| compound | space group | system | method | magnetization M [μB per atom] |
|---|---|---|---|---|
| CrF2 | P21/c | +2.25% uniaxial strain along [100] | r2SCAN | 1.33 |
| La2FeAlO6 | Fm-3m | - | r2SCAN | 0.50 |